DFT-LDA predicts that a neutral Ga-on-Al antisite (10-fold site) in Ca2Ga2Al5 (space group P4/mmm, No. 123) (36-atom host supercell) has a density of states within about 0.4 eV of the Fermi energy of 0.318 states/eV per atom. MS-B86bl predicts that a neutral missing Cu atom (11-fold site) in TiCu2Al3 (space group Pm, No. 6) (24-atom host supercell) has a density of states within about 0.4 eV of the Fermi energy of 0.436 states/eV per atom.